First-principles data

Compound; Space group; Case; Theory; Remark; Result; lab value
Rb2P5N; Fmmm; -; r2SCAN+D3(BJ); -; volume 30.8 Å³/atom; -
Hg2Zn4S5Se; R3m; -1% biaxial strain in the (0001) plane; Stillinger-Weber (force field); -; volume 21.7 Å³/atom; -
CdGeAsSb; Cc; -1% equibiaxial strain in (100); DFT (r2SCAN); -; "elastic strain energy 1.873 meV per atom; average in-plane stress (σxx + σyy)/2 (tensile > 0) -1.078 GPa"; -
ordered Ca2Sb0.5As0.5; P4/mmm; -; hybrid DFT (HSE06); -; "C33 89.08 GPa; C44 16.80 GPa; Poisson's ratio (Voigt–Reuss–Hill average) 0.250; longitudinal sound speed in the polycrystalline material 4.713 km s⁻¹; transverse sound velocity vt of the polycrystalline aggregate 2.723 km s⁻¹; θD^el 286.5 K"; -
Hg3SrF8; Pm-3m; -; DFT (r2SCAN); -; formation energy from the elements -2.27 eV/atom; -
LaBr2I; R-3m; -; DFT (r2SCAN); doubtful: it includes the strain energy of another functional's geometry; formation energy from the elements -2.08 eV/atom; -
Sn6Si5Ge; Cm; -; hybrid DFT (HSE06); -; incompressibility 64 GPa; -
ScY2MgO; P4/mmm; -; DFT (r2SCAN); -; density of states within about 0.2 eV of the Fermi energy 0.783 states/eV per atom; -
SnHgCu2Se2STe; Cm; -; hybrid DFT (HSE06); -; volume 25.3 Å³/atom; -
MgSe; P4_2/mnm; -; DFT (r2SCAN); -; calculated energy band gap 3.29 eV; MgSe (zinc blende, F-43m): band gap = 4.05 eV (300 K)
Cd5Pt; P-62m; lattice parameters set to PtAg5 values; DFT (PBEsol); -; "density of states within about 0.2 eV of the Fermi energy 0.256 states/eV per atom; unscreened plasma energy averaged over polarisation directions 7.667 eV; intraband plasma energy for polarisation parallel to the basal plane 7.459 eV; Drude plasma energy ħω_p along the c axis 8.067 eV; product of resistivity and electron mean free path, averaged over directions 10.16 10⁻¹⁶ Ω m²; ρ0λ within the basal plane 10.57 10⁻¹⁶ Ω m²"; -
GeAs4STe6; P-3m1; lattice parameters set to GeSb4STe6 values; DFT (LDA); -; density of states within about 0.4 eV of the Fermi energy 0.249 states/eV per atom; -
Rh5Ag2; I4/mmm; -; DFT (PBEsol); -; formation energy from the elements 0.09 eV/atom; -
BaSiF6; R-3m; +2% uniaxial deformation along [0001]; DFT (r2SCAN); -; lowest ω_opt(Γ) (< 0 if imaginary) -27.91 cm^-1; -
SnZnAu2STe3; Cm; -; optB88-vdW; -; density of states within about 0.2 eV of the Fermi energy 0.309 states/eV per atom; -
RhRuFeGe; F-43m; -; DFT (PBEsol); -; volume 13.1 Å³/atom; -
gray As; -; -3% uniaxial deformation along [11-20]; GAM; -; density of states within about 0.2 eV of the Fermi energy 0.114 states/eV per atom; -
Ge2BiSbSe5; Cm; -; MGGAC; -; electron band mass 0.17 m₀; -
CdPb4STe4; R3m; applied [11-20]–[1-100] shear of +3.6%; HSE12s+SOC; -; "calculated smallest valence-to-conduction band gap at the same k-point 0.566 eV; elastic strain energy -1.081 meV per atom; shear component of the stress tensor 0.191 GPa"; -
normal spinel SnZn2O4; -; -; AM05; -; calculated smallest valence-to-conduction band gap at the same k-point 0.475 eV; -
Pd3Au; I4/mmm; -; DFT (r2SCAN); -; "unscreened plasma energy averaged over polarisation directions 5.170 eV; intraband plasma energy for polarisation parallel to the basal plane 5.367 eV; Drude plasma energy ħω_p along the c axis 4.752 eV; product of resistivity and electron mean free path, averaged over directions 7.969 10⁻¹⁶ Ω m²; ρ0λ within the basal plane 7.897 10⁻¹⁶ Ω m²; c-axis resistivity scaling figure of merit (ρ0λ) 8.117 10⁻¹⁶ Ω m²"; -
AlScBa; P4/nmm; -; DFT (PBEsol); -; lowest ω_opt(Γ) (< 0 if imaginary) 70.58 cm^-1; -
C; R-3m; +3.6% uniaxial strain along [0001], other dimensions held; SCAN+rVV10; -; "elastic strain energy 1.067 meV per atom; uniaxial stress σ (positive in tension) 1.193 GPa"; -
Cu2RuBr6; R-3; -; r2SCAN+rVV10; -; lowest ω_opt(Γ) (< 0 if imaginary) -34.99 cm^-1; -